Calculated properties

| crystal | symmetry | case | theory | result |
|---|---|---|---|---|
| MgCu2-type CaAl$_{2}$ | - | neutral missing Ca atom (V$_{Ca}$), 24-atom cell | r²SCAN | density of states N(E) averaged over approximately E$_{F}$ ± 0.4 eV 0.507 states/eV per atom |
| InAl$_{3}$B$_{2}$As$_{6}$ | P1, triclinic | - | PBE | mean atomic volume 21.0 Å³/atom |